Simulation summary

compound & space group & system & functional & remark & result \\
\hline
Ni3Sn2 & R-3m & - & r²SCAN+rVV10 & - & density of states within about 0.2 eV of the Fermi level 0.560 states/eV per atom \\
TaNbC$_2$ & R3m & neutral C vacancy (site 1 of 2), 28-atom cell & r2SCAN & - & mean outward shift of the defect site's first shell of neighbours 0.070 Å; largest shift of a host atom 0.093 Å \\
Na$_2$CaZn$_2$O$_4$ & C2/m & Au on the Zn site, 1 in 6 & SOGGA11 & - & net spin moment of the cell 1 μB; largest spin moment on one atom 0.265 μB \\
Ca$_3$FeN$_3$ (010) & Cmcm & 9.9 Å film & HSE06 & - & electron affinity 1.67 eV \\
Cu$_3$Ru$_3$Nb$_2$ & P$\bar{3}$m1 & - & PBEsol & - & volume 13.8 Å³ per atom \\
Mo$_2$P$_3$As (010) & Cm & 7.9 Å film & PET-OMAD-S (machine-learned potential) & - & surface energy 2.25 J/m² \\
Ga$_5$AlP$_6$ & Pmm2 & neutral Al on the P site (site 2 of 4), 24-atom cell & r2SCAN & - & mean outward shift of the defect site's first shell of neighbours 0.105 Å; largest shift of a host atom 0.116 Å \\
Y$_2$ScAs$_2$ & P4/mbm & neutral Y vacancy, 30-atom cell, from the pure elements & HSE06 & doubtful: it includes the strain energy of another functional's geometry & defect formation energy 2.12 eV \\
BeCd$_3$Te$_2$Se$_2$ & Cmm2 & - & PBEsol+D3(BJ) & doubtful: it includes the strain energy of another functional's geometry & energy of mixing from BeCd3Se4 and BeCd3Te4 in the P-43m structure 18.23 meV/atom \\
RuSn2 & I4/mcm & Os substituting for Ru, 25% Os & HSE06 & - & density of states within about 0.4 eV of the Fermi level 0.448 states/eV per atom \\
Heusler TiCu$_2$Al & - & - & LDA & - & density of states within about 0.4 eV of the Fermi level 0.479 states/eV per atom \\
monoclinic wolframite ScNbO$_4$ & - & In on the Sc site, 1 in 4 & optPBE-vdW & doubtful: it includes the strain energy of another functional's geometry & substitution energy 5.36 eV \\
BeZnSe$_2$ (010) & Pmc2$_1$ & 6.6 Å film & HSE06 & - & electron affinity 2.77 eV \\
AlGeP (11$\bar{2}$0) & P3m1 & 9.8 Å film & HSEsol & - & theoretical band gap 0.81 eV \\
SmAuBi$_2$ (100) & P4/nmm & 4.6 Å film & PBEsol & - & mean distance to the nearest neighbour 2.881 Å; distance between the film's outermost nuclei 3.538 Å; shortest distance between two atoms 2.801 Å \\
CoNiCu$_2$ & P3m1 & Pd on the Co site, 11.1% Pd & N12 & - & density of states within about 0.4 eV of the Fermi level 0.892 states/eV per atom; spin polarisation near the Fermi level -54.87 %; net spin moment of the cell 16.7 μB; largest spin moment on one atom 1.556 μB \\